First-principles data

Q: What does rev-vdW-DF2 give for the surface step Rh(CH3C(O)CHC(CH2)O)(C2H4)2* → Rh(C2H4)2* + CH3C(O)CHC(CH2)O* on the Rh(211) surface?
A: The Rh-O distance in the transition state (breaking bond) is 3.17 Å, the magnitude of the transition state's imaginary frequency (rigid slab) is 46 cm-1, the net Bader charge on the adsorbate in the transition state is -0.80 e and the zero-point correction to the forward barrier is -0.02 eV.